Calculated properties

Compound  Case  Functional  Remark  Final-state (screening) contribution to the O 1s binding energy shift from the substrate line [eV]
ZnO(0001) (wurtzite, hydroxylated, 5.6 bridging OH/nm²)  O atom (in C2H7InNO; bonded to H and In) of the adsorbed product of the step O-In(NMe2)2* + H2O → O-In(NMe2)(OH)* + HNMe2 (earlier: In(NMe2)3 monomer binds at O-H and loses NMe2 as HNMe2), coverage 0.92 per nm²  r2SCAN ΔSCF on r2SCAN+rVV10 geometries  its lab check passed, but had no case like this; the slab has an unscreened polarization field; the product may have lower forms  1.42